* O vacancy with added 2 H near the interface of SiO2 on the polar faces of 4H-SiC, 0.9 Å from interface 1 on the amorphous SiO2 side, Si-face (0001) 4H-SiC/SiO2 interface: r2SCAN meta-GGA (remark: one site in one model; shallow levels aren't counted; the passivant doesn't stay bonded at the defect) equilibrium charge state for EF = E_VBM of 4H-SiC 2 e, stable charge q for a Fermi energy at the 4H-SiC conduction-band edge 0.00 e